DFT results

Q: What does PBE0-D3(BJ)/SMD//B3LYP-D4 give for the aqueous cleavage of the Si-O bond of Si(OH)2-O in the ring Si(OH)2O(SiH2O)4 (a cluster model of SiO2) by F⁻ with NH4⁺ (3 further explicit waters, etchant at 1 mol/L, its parts already together, associative path) (remark: this method missed its lab check; the change with temperature is unreliable)?
A: The log₁₀(k<sub>TST</sub>/s⁻¹) per bond (80 °C, [preassociated etchant] = 1 M) is 2.5.

Task: estimate the r2SCAN-D4/SMD//B3LYP-D4 result for the aqueous oxidation of the Si-Si bond of SiHF-Si on an edge of a ten-atom cage cut from silicon and capped with H, as on a (100) face (a cluster model of silicon) by H2O2 with HCl (3 further explicit waters, etchant at 1 mol/L, its parts already together, one-step oxidation) (remark: this method missed its lab check; the change with temperature is unreliable).
Answer: log₁₀(k<sub>TST</sub>/s⁻¹) per bond (80 °C, [preassociated etchant] = 1 M) 3.0

Task: estimate the r2SCAN-D4/SMD//B3LYP-D4 result for hydrolytic scission of the Si–C bond of Si(OSiH<sub>3</sub>)(OH)<sub>2</sub>–CH<sub>3</sub>, a molecular model of low-k organosilicate glass, promoted by ethylenediamine (EDA) in water (3 further explicit waters, etchant at 1 mol/L, associative path) (remark: this method missed its lab check; the change with temperature is unreliable).
Answer: log10 of the per-bond transition state theory rate in s⁻¹ at 80 °C in 1 M etchant -9.0

Q: What does LC-ωPBE-D3(BJ)/SMD//B3LYP-D4 give for the aqueous cleavage of the Si-O bond of Si-OH at a corner of the cube Si8O12, whose other corners bear H (a cluster model of SiO2) by acid hydrolysis with H3O⁺ (3 further explicit waters, etchant at 1 mol/L, associative path) (remark: this method missed its lab check; the change with temperature is unreliable; probably too high, as the hydronium must stay beside the bond)?
A: The log10 of the per-bond transition state theory rate in s⁻¹ at 80 °C in 1 M etchant is -2.4 and the log10 of the per-bond transition state theory rate in s⁻¹ at 160 °C in 1 M etchant is -1.4.